Relaxed structures from a DFT study of these cases:
- V on Si's site with added H near the interface of nitrided SiO2 on the polar faces of 4H-SiC
- V on Si's site near the interface of nitrided SiO2 on the polar faces of 4H-SiC

They can include metastable forms and reference structures, such as a clean host or a free molecule. Learned potentials proposed many of the starting structures, and made any amorphous part.

A periodic cell (C83H3N13O62Si121V, charge +3), relaxed in r2SCAN:
283
Lattice="11.0972 0 0 -0.4268 11.089 0 -0.4669 -0.38 26.8402" pbc="T T T"
C 7.983 0.71 0.552
C 2.02 2.065 0.728
C 3.278 7.294 0.698
C 0.202 7.955 0.691
C 10.125 2.947 0.805
C 6.338 6.521 0.757
N 4.999 1.385 0.938
C 1.211 5.062 0.878
N 8.371 8.796 0.901
N 5.399 9.578 0.881
N 10.539 10.979 0.916
N 7.089 3.616 0.984
N 4.187 4.289 0.991
N 9.245 5.831 1.02
N 2.443 10.258 0.961
Si 7.1 10.02 1.246
Si 9.723 1.146 1.304
Si 6.678 1.91 1.343
Si 5.022 7.859 1.266
Si 1.986 8.558 1.329
Si 10.042 9.296 1.291
Si 1.571 0.334 1.356
Si 3.749 2.594 1.359
Si 0.757 3.336 1.427
Si 8.772 4.142 1.425
Si 5.837 4.785 1.434
Si 2.939 5.522 1.425
Si 8.044 7.083 1.399
Si 4.133 10.768 1.357
Si -0.163 6.255 1.461
C 9.681 1.143 3.23
C 6.704 1.866 3.25
C 4.988 7.779 3.201
C 1.985 8.506 3.246
C 10.121 9.248 3.228
C 7.124 10.037 3.192
C 1.572 0.387 3.268
C 3.705 2.598 3.277
C 0.739 3.34 3.312
C 8.825 4.096 3.306
C 5.85 4.836 3.313
C 2.876 5.571 3.305
C -0.125 6.293 3.325
C 7.975 7.064 3.287
C 4.135 10.743 3.264
Si 6.694 8.305 3.848
Si 8.83 10.496 3.838
Si 6.274 0.15 3.867
Si 3.278 0.877 3.888
Si 0.295 1.612 3.883
Si 8.4 2.365 3.881
Si 5.421 3.098 3.892
Si 2.447 3.839 3.911
Si 10.538 4.57 3.917
Si 7.552 5.336 3.916
Si 4.577 6.071 3.9
Si 1.584 6.791 3.901
Si 9.685 7.542 3.897
Si 3.708 9.011 3.852
Si 0.717 9.751 3.869
C 6.274 0.149 5.783
C 3.281 0.882 5.825
C 0.296 1.617 5.819
C 8.402 2.365 5.79
C 5.424 3.103 5.796
C 2.439 3.844 5.813
C 10.539 4.579 5.813
C 7.553 5.33 5.813
C 4.571 6.07 5.806
C 1.58 6.795 5.807
C 9.684 7.539 5.799
C 6.69 8.289 5.771
C 3.709 9.012 5.776
C 0.723 9.754 5.81
C 8.83 10.493 5.764
Si 1.577 0.387 6.381
Si 9.669 1.128 6.38
Si 6.697 1.871 6.401
Si 3.724 2.619 6.401
Si 0.726 3.359 6.397
Si 8.826 4.093 6.406
Si 5.847 4.835 6.412
Si 2.868 5.572 6.417
Si -0.132 6.31 6.409
Si 7.971 7.056 6.406
Si 4.994 7.79 6.406
Si 2.01 8.512 6.396
Si 10.101 9.258 6.385
Si 7.121 10.002 6.39
Si 4.15 10.732 6.388
C 9.661 1.142 8.284
C 6.691 1.879 8.305
C 3.738 2.622 8.305
C 0.713 3.371 8.3
C 8.827 4.096 8.302
C 5.847 4.833 8.315
C 2.864 5.565 8.322
C -0.135 6.315 8.31
C 7.973 7.051 8.313
C 4.99 7.786 8.312
C 2.001 8.501 8.307
C 10.103 9.247 8.29
C 7.125 10 8.299
C 4.162 10.74 8.303
C 1.582 0.391 8.489
Si 7.948 0.637 8.916
Si 4.999 1.38 8.94
Si 2.038 2.225 8.88
Si 10.096 2.87 8.9
Si 7.124 3.605 8.934
Si 1.151 5.106 8.929
Si 9.255 5.819 8.933
Si 6.269 6.555 8.942
Si 0.287 8.028 8.939
Si 8.393 8.768 8.937
Si 5.431 9.493 8.946
Si 2.514 10.167 8.899
Si 10.435 10.96 8.873
Si 4.156 4.35 8.954
Si 3.296 7.279 8.95
V 1.584 0.387 10.657
C 10.866 -0.121 10.793
C 7.94 0.638 10.81
C 4.984 1.376 10.846
C 2.035 2.222 10.801
C 10.105 2.862 10.794
C 7.133 3.607 10.838
C 1.149 5.11 10.837
C 9.261 5.818 10.842
C 6.269 6.555 10.844
C 0.28 8.04 10.847
C 8.406 8.78 10.838
C 2.495 10.17 10.846
C 4.156 4.34 10.867
C 3.281 7.284 10.853
C 5.415 9.492 10.852
Si 9.624 1.151 11.385
Si 0.698 3.4 11.366
Si 8.84 4.095 11.444
Si 7.973 7.056 11.449
Si 6.692 1.891 11.454
Si 3.748 2.621 11.497
Si 5.871 4.84 11.489
Si 2.869 5.571 11.477
Si -0.144 6.323 11.478
Si 4.986 7.761 11.503
Si 1.976 8.468 11.513
Si 10.103 9.252 11.498
Si 7.113 9.996 11.464
Si 4.175 10.744 11.502
C 0.734 3.202 13.218
C 9.672 1.096 13.263
C 6.71 1.885 13.322
C 7.989 7.063 13.312
C 7.099 9.997 13.348
C 3.732 2.601 13.404
C 8.886 4.062 13.375
C 5.908 4.837 13.4
C 2.86 5.553 13.378
C -0.129 6.317 13.402
C 4.97 7.731 13.423
C 1.977 8.467 13.381
C 10.118 9.309 13.393
C 4.145 10.717 13.38
Si 0.337 1.438 13.501
C 1.638 0.32 13.705
Si 8.424 2.35 13.941
Si 2.436 3.839 13.864
Si 10.592 4.587 13.896
Si 6.272 0.161 13.983
Si 5.479 3.135 14.037
Si 7.636 5.353 13.954
Si 9.65 7.605 13.983
Si 6.689 8.264 13.996
Si 3.686 8.98 13.958
Si 8.781 10.497 13.956
Si 3.351 0.874 14.079
Si 4.58 5.985 14.071
Si 1.578 6.733 14.107
Si 0.729 9.682 14.134
C 0.844 3.725 14.819
H 0.624 2.941 15.549
H 6.701 8.262 15.475
O 8.476 2.166 15.562
O 7.946 5.452 15.554
O 3.481 8.93 15.571
O 8.586 10.728 15.576
N 6.348 0.423 15.71
O 3.7 0.993 15.678
O 4.531 5.659 15.69
N 9.492 7.772 15.682
N 5.433 3.118 15.776
N 1.646 6.753 15.865
N 0.744 9.359 15.855
Si 7.972 0.743 16.232
Si 2.149 8.391 16.341
Si 5.119 1.481 16.351
Si 8.987 6.312 16.463
O 10.367 5.413 16.639
Si -0.624 8.749 16.747
Si 5.024 4.507 16.771
Si 0.617 6.208 17.199
O 6.13 5.207 17.717
O 0.015 7.626 17.731
O 7.957 0.873 17.796
O 3.919 3.917 17.828
O 8.245 6.759 17.783
O 2.618 8.33 17.85
O 9.766 9.671 17.853
O 4.976 1.544 17.953
O 1.151 5.607 18.615
Si 6.883 6.366 18.567
O 5.976 7.698 18.693
O 0.288 0.635 18.83
Si 4.01 2.588 18.788
O 2.543 1.943 18.934
Si 7.631 0.387 19.313
O 2.067 10.376 19.317
O 6.029 10.354 19.32
Si 10.02 10.461 19.252
Si 2.481 8.817 19.383
Si 1.74 0.705 19.561
O 9.007 -0.259 19.809
Si 5.549 8.85 19.761
O 7.436 5.81 19.961
O 3.959 8.771 20.013
O 10.145 6.197 20.12
Si 0.685 6.338 20.052
O 1.435 7.798 20.095
O 7.419 1.741 20.154
O 4.612 2.835 20.246
O -0.362 9.793 20.575
Si 8.809 5.516 20.78
O 8.928 3.891 20.882
O 6.255 8.458 21.148
O 1.465 0.828 21.162
Si 7.919 2.714 21.368
O 1.199 5.621 21.409
Si 5.123 2.628 21.77
Si 0.228 10.664 21.843
O 6.546 3.39 21.922
O 5.424 1.078 22.16
O 8.58 6.147 22.237
O 7.602 10.436 22.177
O 8.651 1.844 22.523
Si 6.614 9.213 22.518
O 10.542 0.066 22.767
O 3.981 3.13 22.778
O 1.265 9.892 22.819
Si 8.986 0.335 23.012
Si 1.3 5.774 23.014
O 5.305 9.808 23.247
O 2.362 6.913 23.45
Si 5.273 0.235 23.535
Si 7.727 6.618 23.506
O 7.338 8.172 23.473
O 1.824 4.371 23.592
O 6.392 5.715 23.673
O -0.093 6.141 23.739
O 3.717 0.221 23.892
Si 3.186 3.666 24.066
Si 2.036 10.35 24.176
O 8.645 0.022 24.585
O 4.589 7.321 24.748
O 6.141 0.862 24.779
O 4.2 4.682 24.814
Si 5.299 5.862 24.84
O 8.63 6.534 24.827
Si 2.989 7.521 24.8
O 2.564 9.052 24.961
O 1.504 0.125 25.148
O 2.657 2.533 25.099
Si 10.125 6.059 25.092
O -0.056 2.16 25.218
O 8.261 2.381 25.363
Si 7.603 0.873 25.5
O 9.99 4.479 25.48
Si 1.422 1.652 25.678
Si 9.732 2.92 25.814
O 2.504 6.697 26.132
O -0.292 7.151 26.131
O 6.146 5.852 26.219
H 0.786 4.683 26.627

A periodic cell (C83H3N13O62Si121V, charge +3), relaxed in r2SCAN:
283
Lattice="11.0972 0 0 -0.4268 11.089 0 -0.4669 -0.38 26.8402" pbc="T T T"
C 7.981 0.71 0.535
C 2.019 2.065 0.708
C 6.323 6.514 0.737
C 3.268 7.269 0.65
C 0.221 7.933 0.652
C 10.122 2.947 0.785
N 5 1.384 0.92
C 1.207 5.054 0.855
N 8.379 8.793 0.888
N 5.402 9.579 0.862
N 2.45 10.265 0.94
N 10.54 10.978 0.896
N 7.086 3.615 0.966
N 4.182 4.284 0.97
N 9.238 5.832 1.005
Si 7.104 10.027 1.232
Si 1.572 0.342 1.344
Si 9.716 1.149 1.287
Si 6.677 1.907 1.334
Si 3.747 2.588 1.347
Si 5.027 7.882 1.271
Si 1.995 8.589 1.325
Si 10.043 9.31 1.281
Si 4.14 10.776 1.349
Si 0.755 3.329 1.411
Si 8.768 4.136 1.415
Si 5.829 4.773 1.425
Si 2.933 5.498 1.418
Si 8.049 7.088 1.397
Si -0.165 6.239 1.453
C 1.577 0.382 3.243
C 9.683 1.136 3.202
C 6.707 1.861 3.235
C 4.985 7.774 3.182
C 1.997 8.494 3.211
C 10.129 9.236 3.2
C 7.126 10.032 3.175
C 4.142 10.739 3.244
C 3.709 2.594 3.252
C 0.741 3.337 3.285
C 8.826 4.091 3.289
C 5.849 4.831 3.296
C 2.876 5.564 3.288
C -0.125 6.29 3.307
C 7.969 7.06 3.273
Si 8.829 10.499 3.832
Si 6.274 0.15 3.871
Si 3.284 0.878 3.884
Si 0.293 1.613 3.872
Si 8.4 2.36 3.878
Si 5.42 3.093 3.891
Si 2.447 3.829 3.905
Si 10.54 4.562 3.911
Si 7.549 5.33 3.913
Si 4.575 6.064 3.897
Si 1.585 6.785 3.899
Si 9.686 7.54 3.897
Si 6.697 8.309 3.854
Si 3.71 9.022 3.862
Si 0.717 9.753 3.865
C 8.835 10.479 5.744
C 6.276 0.139 5.776
C 3.292 0.874 5.781
C 0.299 1.607 5.768
C 8.411 2.352 5.775
C 5.432 3.095 5.783
C 2.447 3.835 5.791
C 10.545 4.571 5.793
C 7.553 5.325 5.796
C 4.577 6.065 5.787
C 1.585 6.792 5.792
C 9.683 7.537 5.785
C 6.69 8.284 5.764
C 3.709 9.006 5.768
C 0.727 9.733 5.764
Si 1.584 0.372 6.379
Si 9.689 1.111 6.381
Si 6.708 1.86 6.412
Si 3.731 2.601 6.403
Si 0.735 3.337 6.395
Si 8.832 4.084 6.4
Si 5.852 4.823 6.418
Si 2.877 5.561 6.411
Si -0.128 6.3 6.405
Si 7.976 7.046 6.414
Si 4.994 7.78 6.417
Si 2.009 8.509 6.418
Si 10.115 9.254 6.401
Si 7.128 9.996 6.402
Si 4.144 10.729 6.408
C 1.584 0.368 8.267
C 9.687 1.107 8.267
C 6.705 1.865 8.305
C 3.734 2.606 8.287
C 0.73 3.342 8.28
C 8.824 4.092 8.274
C 5.845 4.824 8.309
C 2.876 5.565 8.293
C -0.136 6.312 8.283
C 7.978 7.049 8.308
C 4.99 7.781 8.31
C 2.004 8.513 8.321
C 10.119 9.261 8.3
C 7.126 9.997 8.3
C 4.14 10.73 8.311
Si -0.121 -0.104 8.905
Si 7.986 0.629 8.936
Si 5.001 1.368 8.943
Si 2.032 2.09 8.855
Si 10.089 2.842 8.862
Si 7.131 3.595 8.938
Si 1.165 5.099 8.889
Si 9.267 5.805 8.934
Si 6.273 6.546 8.949
Si 8.412 8.772 8.943
Si 2.433 10.237 8.934
Si 4.146 4.329 8.952
Si 3.29 7.279 8.962
Si 0.292 8.02 8.953
Si 5.421 9.494 8.952
C 2.054 2.095 10.724
C 10.081 2.842 10.712
C -0.127 -0.099 10.817
C 7.992 0.634 10.835
C 4.999 1.369 10.839
C 7.138 3.6 10.832
C 1.164 5.111 10.752
C 9.271 5.804 10.835
C 6.275 6.547 10.843
C 8.418 8.784 10.837
C 4.145 4.328 10.862
C 3.281 7.271 10.869
C 0.279 8.014 10.861
C 5.414 9.486 10.854
C 2.434 10.219 10.858
Si 0.711 3.354 11.159
V 1.588 0.415 11.534
Si 9.698 1.167 11.459
Si 6.706 1.881 11.461
Si 3.729 2.605 11.495
Si 8.858 4.073 11.451
Si 5.866 4.825 11.497
Si 2.843 5.54 11.509
Si -0.127 6.274 11.506
Si 7.988 7.048 11.454
Si 4.987 7.751 11.514
Si 1.975 8.474 11.516
Si 10.119 9.26 11.504
Si 7.122 10.002 11.476
Si 4.162 10.739 11.495
C 0.75 3.312 12.883
C 9.731 1.169 13.345
C 6.692 1.884 13.324
C 8.002 7.056 13.312
C 3.698 2.606 13.392
C 8.908 4.046 13.364
C 5.911 4.829 13.402
C 2.83 5.496 13.437
C 4.974 7.719 13.427
C 1.973 8.476 13.386
C 10.119 9.306 13.4
C 7.118 10.007 13.356
C 4.148 10.71 13.375
C -0.122 6.245 13.451
C 1.601 0.405 13.567
Si 0.354 1.837 13.929
Si 2.22 3.734 13.912
Si -0.372 4.383 13.919
Si 7.665 5.331 13.947
Si 6.268 0.161 13.983
Si 8.409 2.36 13.953
Si 5.435 3.131 14.026
Si 9.675 7.577 13.987
Si 6.703 8.262 13.998
Si 3.689 8.978 13.958
Si 8.808 10.55 13.971
Si 3.357 0.887 14.059
Si 4.556 5.96 14.082
Si 1.571 6.725 14.115
Si 0.72 9.716 14.117
C 0.74 3.304 15.206
H 6.712 8.258 15.477
O 8.41 2.19 15.583
O 7.958 5.447 15.552
O 3.486 8.943 15.572
O 8.572 10.742 15.597
N 6.322 0.415 15.714
O 3.665 0.972 15.668
O 4.554 5.676 15.71
N 9.502 7.772 15.687
N 5.395 3.109 15.773
N 0.74 9.406 15.845
N 1.644 6.786 15.877
Si 7.945 0.756 16.233
Si 5.085 1.473 16.34
H 0.719 3.272 16.294
Si 2.145 8.425 16.336
Si 8.994 6.309 16.458
O 10.373 5.434 16.685
Si -0.628 8.767 16.736
Si 5.021 4.502 16.768
Si 0.619 6.239 17.202
O 6.136 5.181 17.73
O 0.035 7.668 17.738
O 7.933 0.873 17.803
O 3.915 3.93 17.84
O 8.242 6.759 17.779
O 9.753 9.684 17.848
O 4.936 1.532 17.946
O 2.611 8.398 17.851
O 1.169 5.638 18.616
Si 6.886 6.354 18.556
O 5.974 7.685 18.697
O 0.297 0.636 18.833
Si 4.003 2.598 18.784
O 2.53 1.977 18.979
Si 10.017 10.467 19.241
Si 7.63 0.388 19.314
O 6.036 10.346 19.344
Si 2.485 8.843 19.391
O 2.088 10.408 19.38
Si 1.735 0.727 19.582
O 9.015 -0.239 19.819
Si 5.551 8.839 19.759
O 7.444 5.817 19.964
Si 0.696 6.361 20.038
O 3.963 8.767 20.022
O 10.157 6.212 20.129
O 1.445 7.819 20.11
O 7.418 1.741 20.166
O 4.633 2.841 20.239
O -0.368 9.789 20.568
Si 8.819 5.525 20.771
O 8.938 3.901 20.892
O 1.428 0.846 21.183
O 6.251 8.441 21.155
Si 7.932 2.715 21.367
O 1.213 5.622 21.392
Si 5.138 2.625 21.755
Si 0.215 10.655 21.834
O 6.56 3.381 21.941
O 5.418 1.071 22.15
O 8.597 6.157 22.238
O 7.579 10.445 22.177
O 8.675 1.844 22.52
Si 6.603 9.213 22.512
O 10.533 0.022 22.784
O 3.999 3.131 22.773
O 1.265 9.884 22.807
Si 8.983 0.329 23.003
Si 1.317 5.771 22.986
O 5.292 9.8 23.252
O 2.377 6.914 23.43
Si 5.268 0.233 23.523
Si 7.741 6.637 23.495
O 7.335 8.184 23.48
O 1.839 4.378 23.587
O 6.413 5.72 23.677
O -0.069 6.147 23.73
O 3.713 0.218 23.894
Si 3.198 3.662 24.051
Si 2.027 10.353 24.159
O 8.641 0.023 24.582
O 6.133 0.867 24.769
O 4.207 4.685 24.811
Si 5.306 5.861 24.823
O 8.651 6.563 24.823
O 4.591 7.32 24.752
Si 2.997 7.537 24.765
O 2.547 9.051 24.959
O 1.496 0.125 25.136
O 2.661 2.535 25.088
Si 10.135 6.052 25.062
O -0.055 2.169 25.201
O 8.254 2.388 25.348
Si 7.595 0.877 25.482
O 9.988 4.484 25.466
Si 1.422 1.655 25.66
Si 9.728 2.918 25.795
O 2.518 6.693 26.119
O -0.265 7.17 26.11
O 6.145 5.874 26.216
H 0.786 4.674 26.605

A periodic cell (C83H3N13O62Si121V, charge -2, net moment 3 μB), relaxed in r2SCAN:
283
Lattice="11.0972 0 0 -0.4268 11.089 0 -0.4669 -0.38 26.8402" pbc="T T T"
C 7.986 0.702 0.54
C 2.021 2.061 0.713
C 3.286 7.29 0.697
C 0.207 7.951 0.687
C 10.125 2.944 0.795
C 6.339 6.522 0.757
N 5.003 1.382 0.913
C 1.214 5.059 0.859
N 8.371 8.79 0.883
N 5.402 9.567 0.86
N 2.448 10.251 0.934
N 10.542 10.972 0.893
N 7.089 3.611 0.96
N 4.19 4.288 0.967
N 9.25 5.827 0.996
Si 9.727 1.14 1.312
Si 5.024 7.857 1.287
Si 1.993 8.553 1.336
Si 10.044 9.29 1.3
Si 7.098 10.012 1.258
Si 1.576 0.324 1.368
Si 6.68 1.903 1.352
Si 3.756 2.588 1.365
Si 0.759 3.335 1.427
Si 8.771 4.138 1.433
Si 5.84 4.781 1.437
Si 2.941 5.519 1.43
Si 8.049 7.08 1.407
Si 4.138 10.763 1.367
Si -0.159 6.251 1.469
C 1.576 0.381 3.247
C 9.681 1.136 3.209
C 6.708 1.86 3.236
C 4.991 7.776 3.198
C 1.991 8.5 3.228
C 10.124 9.24 3.206
C 7.128 10.033 3.181
C 4.142 10.736 3.247
C 3.711 2.594 3.254
C 0.744 3.336 3.288
C 8.828 4.092 3.294
C 5.853 4.833 3.297
C 2.88 5.567 3.291
C -0.122 6.291 3.313
C 7.976 7.06 3.275
Si 8.838 10.488 3.848
Si 6.276 0.144 3.875
Si 3.285 0.871 3.89
Si 0.299 1.604 3.886
Si 8.405 2.357 3.884
Si 5.426 3.095 3.896
Si 2.454 3.832 3.914
Si 10.543 4.566 3.919
Si 7.554 5.333 3.92
Si 4.581 6.065 3.908
Si 1.589 6.789 3.906
Si 9.687 7.541 3.905
Si 6.7 8.301 3.864
Si 3.709 9.011 3.867
Si 0.72 9.743 3.876
C 8.838 10.484 5.749
C 6.28 0.142 5.774
C 3.292 0.876 5.78
C 0.302 1.61 5.772
C 8.413 2.356 5.774
C 5.438 3.099 5.777
C 2.449 3.837 5.79
C 10.547 4.575 5.792
C 7.557 5.33 5.798
C 4.58 6.068 5.792
C 1.589 6.792 5.792
C 9.689 7.539 5.785
C 6.696 8.287 5.769
C 3.713 9.007 5.77
C 0.728 9.739 5.768
Si 1.583 0.373 6.408
Si 9.69 1.116 6.393
Si 6.709 1.864 6.415
Si 3.734 2.603 6.405
Si 0.733 3.341 6.403
Si 8.833 4.088 6.405
Si 5.853 4.828 6.423
Si 2.875 5.564 6.42
Si -0.128 6.307 6.411
Si 7.98 7.054 6.42
Si 4.995 7.789 6.424
Si 2.008 8.514 6.423
Si 10.119 9.26 6.411
Si 7.131 10.004 6.41
Si 4.145 10.735 6.414
C 1.586 0.37 8.283
C 9.685 1.115 8.261
C 6.705 1.868 8.301
C 3.745 2.609 8.267
C 0.729 3.349 8.269
C 8.826 4.095 8.275
C 5.848 4.827 8.309
C 2.877 5.563 8.297
C -0.134 6.314 8.285
C 7.98 7.051 8.309
C 4.992 7.784 8.314
C 2.006 8.51 8.31
C 10.119 9.26 8.292
C 7.13 10 8.302
C 4.146 10.732 8.3
Si -0.129 -0.103 8.945
Si 7.986 0.637 8.94
Si 4.994 1.37 8.941
Si 2.041 2.104 8.878
Si 10.096 2.842 8.867
Si 7.13 3.596 8.937
Si 1.16 5.098 8.898
Si 9.267 5.811 8.933
Si 6.272 6.552 8.949
Si 8.417 8.778 8.949
Si 4.144 4.324 8.957
Si 3.284 7.283 8.966
Si 0.293 8.032 8.953
Si 5.421 9.505 8.96
Si 2.439 10.232 8.97
C 2.079 2.204 10.68
C 10.085 2.846 10.715
C 10.874 -0.119 10.794
C 7.965 0.648 10.834
C 4.987 1.371 10.836
C 7.137 3.603 10.831
C 1.153 5.128 10.761
C 9.269 5.807 10.834
C 6.277 6.549 10.843
C 8.412 8.768 10.842
C 2.497 10.161 10.827
C 4.164 4.334 10.866
C 3.282 7.258 10.872
C 0.279 8.028 10.861
C 5.432 9.49 10.86
Si 0.742 3.344 11.152
Si 9.703 1.141 11.429
Si 6.685 1.876 11.443
Si 8.867 4.067 11.434
Si 7.987 7.05 11.441
Si 3.688 2.595 11.467
Si 5.866 4.829 11.478
Si 2.848 5.536 11.489
Si -0.123 6.295 11.485
Si 4.985 7.76 11.493
Si 1.99 8.51 11.49
Si 10.121 9.3 11.476
Si 7.129 10.004 11.458
Si 4.122 10.728 11.475
V 1.589 0.442 11.6
C 0.74 3.299 12.886
C 9.725 1.174 13.338
C 6.682 1.887 13.32
C 7.999 7.058 13.313
C 3.684 2.61 13.403
C 8.901 4.054 13.358
C 5.904 4.834 13.397
C 2.824 5.504 13.43
C -0.131 6.255 13.441
C 4.969 7.726 13.422
C 1.963 8.492 13.397
C 10.12 9.313 13.408
C 7.119 10.013 13.353
C 4.133 10.714 13.388
C 1.576 0.424 13.781
Si 8.413 2.358 13.921
Si 2.212 3.737 13.901
Si -0.37 4.381 13.892
Si 7.659 5.329 13.923
Si 3.681 8.985 13.946
Si 8.82 10.557 13.946
Si 6.258 0.159 13.955
Si 0.364 1.825 13.965
Si 5.418 3.129 13.992
Si 4.551 5.966 14.05
Si 9.68 7.586 13.961
Si 6.7 8.269 13.973
Si 3.315 0.885 14.077
Si 1.564 6.729 14.079
Si 0.719 9.764 14.138
C 0.72 3.357 15.209
H 6.714 8.259 15.457
O 8.414 2.2 15.572
O 7.935 5.44 15.551
O 3.491 8.906 15.58
O 8.593 10.737 15.596
N 6.345 0.411 15.711
O 3.707 0.987 15.7
O 4.559 5.688 15.704
N 9.512 7.748 15.689
N 5.422 3.117 15.766
N 1.626 6.751 15.879
N 0.741 9.368 15.889
Si 7.966 0.758 16.19
Si 5.124 1.481 16.316
H 0.701 3.36 16.299
Si 2.139 8.388 16.31
Si 8.98 6.297 16.435
Si 5.017 4.498 16.725
O 10.336 5.411 16.741
Si -0.617 8.727 16.734
Si 0.604 6.215 17.186
O 6.11 5.169 17.741
O 7.965 0.873 17.779
O 3.914 3.928 17.827
O 8.224 6.756 17.766
O 0.018 7.631 17.773
O 2.615 8.345 17.843
O 4.992 1.547 17.946
O 9.745 9.639 17.866
Si 6.873 6.347 18.527
O 1.159 5.616 18.624
Si 4.019 2.59 18.745
O 5.96 7.679 18.694
O 0.291 0.624 18.817
O 2.548 1.948 18.941
Si 10.011 10.453 19.224
Si 7.638 0.391 19.27
O 6.046 10.342 19.325
Si 2.48 8.818 19.36
O 2.075 10.384 19.356
Si 1.74 0.711 19.542
Si 5.546 8.841 19.741
O 9.016 -0.225 19.814
O 7.424 5.818 19.95
Si 0.68 6.359 20.022
O 3.958 8.779 20.012
O 7.404 1.736 20.139
O 10.136 6.213 20.128
O 1.446 7.812 20.115
O 4.605 2.829 20.229
O -0.376 9.797 20.57
Si 8.797 5.523 20.755
O 8.918 3.893 20.867
O 1.437 0.851 21.147
O 6.244 8.449 21.141
Si 7.91 2.708 21.341
O 1.178 5.632 21.394
Si 5.117 2.62 21.741
Si 0.217 10.676 21.821
O 6.54 3.384 21.908
O 5.43 1.074 22.145
O 8.567 6.134 22.225
O 7.608 10.419 22.168
O 8.645 1.836 22.496
Si 6.611 9.204 22.504
O 10.534 0.064 22.762
O 3.978 3.118 22.759
O 1.266 9.911 22.794
Si 8.977 0.332 23.005
Si 1.279 5.779 22.995
O 5.309 9.811 23.236
O 2.327 6.926 23.437
Si 5.283 0.24 23.527
Si 7.724 6.603 23.499
O 7.33 8.157 23.457
O 1.826 4.374 23.552
O 6.391 5.698 23.663
O -0.113 6.124 23.728
O 3.722 0.229 23.864
Si 3.177 3.661 24.044
Si 2.037 10.363 24.156
O 8.631 0.011 24.569
O 4.58 7.315 24.652
O 6.152 0.866 24.76
O 4.195 4.68 24.777
Si 5.289 5.865 24.827
O 8.63 6.529 24.812
Si 2.985 7.523 24.782
O 2.576 9.061 24.917
O 1.502 0.135 25.114
O 2.64 2.529 25.063
Si 10.121 6.047 25.101
O -0.06 2.153 25.197
O 8.271 2.365 25.337
O 9.98 4.462 25.445
Si 7.607 0.862 25.52
Si 1.414 1.652 25.689
Si 9.733 2.907 25.826
O 2.533 6.704 26.111
O -0.289 7.148 26.109
O 6.12 5.884 26.199
H 0.795 4.685 26.61
